When cubic HgCd3S4 in P-43m, cubic is calculated with r2SCAN+rVV10, the E_form is -0.64 eV atom⁻¹.

When In2HfO5 in C2/c is calculated with DFT (r2SCAN), the E_form is -2.50 eV atom⁻¹.

When tetragonal Sr2FeCo2NiP4 in P-4m2, tetragonal is calculated with DFT (r2SCAN), the E_form is -0.85 eV atom⁻¹.

We ran r2SCAN+U on monoclinic Ni2FeF7 in P21, monoclinic and found that its E_form is -2.38 eV atom⁻¹.

When hexagonal Co2Te3 in P63/mcm, hexagonal is calculated with r2SCAN+rVV10, the E_form is -0.06 eV atom⁻¹.

When BaTa3Zn5 in P-6m2 is calculated with DFT (r2SCAN), the E_form is 0.09 eV atom⁻¹.

When rhombohedral Nb2O3(SeO3)2 in R32, rhombohedral (spin-paired calculation) is calculated with r2SCAN+rVV10, the E_form is -1.93 eV atom⁻¹.

When monoclinic CaCeBiAuO6 in Pm, monoclinic is calculated with DFT (r2SCAN), the E_form is -2.14 eV atom⁻¹.